- Ba2GeAs2P2 in I212121, temperature: 600, bands: hse06, carriers: electrons, doping: 19: strained cells' stresses (r2SCAN) longitudinal modulus used as AMSET input 78 GPa